| Crystal | Symmetry | Method | Energy of the lowest competing structure found in a search relative to this crystal [meV per atom] |
|---|---|---|---|
| TiRe4N3 | P-6m2 | a search for other structures (r²SCAN, from learned potentials' guesses) | 57 |